tetragonal BaCaTi2O6 [P4/mmm, #123] | PBE | energy of mixing from BaTiO3 and CaTiO3 in the Pm-3m structure: 11.04 meV/atom